Task: estimate the HSE result for a (010) slab of BaCaSi (space group Pnma, no. 62) (t_film = 7.5 Å).
Answer: EA 2.51 eV

Task: estimate the WC result for Bi substituting for Cu in CuZnO2 (space group P3m1) (25% Bi).
Answer: density of states N(E) averaged over approximately EF ± 0.4 eV 0.519 states/eV per atom

Task: estimate the GGA-PBEsol result for TaGe (space group F-43m, no. 216).
Answer: density of states N(E) averaged over approximately EF ± 0.4 eV 0.811 states/eV per atom

Q: What does GGA-PBEsol give for a (100) slab of BaCuBSe3 (space group C2/m, no. 12) (t_film = 15.4 Å)?
A: The average nearest-neighbor distance is 2.224 angstrom, the slab thickness between the outermost nuclei is 15.10 angstrom and the minimum interatomic distance is 1.895 angstrom.